First-principles data

Formula	Space group	Method	Remark	Magnetic moment per atom [μ_B/atom]
Cu₅SrSb₃	Cmcm	DFT (r2SCAN)	-	0.00
HfMgAg₂O₄	C2/m	DFT-PBE	-	0.00
NbSeBr₃	P2/c	r²SCAN+rVV10	-	0.00
Al₂CoLi	Fm3̄m	DFT (r2SCAN)	-	0.00
BiLi₂K	Pmmn	DFT-PBE	-	0.00
Hf2Zr3PbSb3	Cmcm	r²SCAN+rVV10	-	0.00
MnRbBr₃	P6₃/mmc	r²SCAN+rVV10	-	0.00
UEu₂P₃	Immm	DFT (r2SCAN)	the magnetic order is undecided	2.50
USiSe	I4/mmm	DFT (r2SCAN)	the magnetic order is undecided	0.72
IrTh	Pnma	DFT (r2SCAN)	-	0.00
Ba₄KSb₃O	I4/mcm	DFT-PBE	-	0.00
Tl₄RbCl₅	P4/m	r²SCAN+rVV10	-	0.00
WScMn₂O₆	P1	r²SCAN+U	-	0.00
Ni₄O₅	P3̄m1	DFT (r2SCAN)	-	0.00
Nb₆Ti₂HfP	Cmcm	DFT (r2SCAN)	-	0.00
CdCs₄P₂	R3̄m	DFT (r2SCAN)	-	0.00
PuZrN2	I41/amd	DFT (r2SCAN)	-	0.00
MnTl₂F₆	Fm3̄m	r²SCAN+U	-	0.00
Cs2MoO4	P63mc	DFT-PBE	-	0.00
TiFeO₃	Cmcm	r²SCAN+U	-	0.00
Zr₃PbO₈	P1	DFT (r2SCAN)	-	0.00
LiSr2PdH5	Pmmm	DFT (r2SCAN)	-	0.00
NbC	P6₃/mmc	DFT (r2SCAN)	-	0.00
MnVSiO5	Cc	r²SCAN+U	-	0.75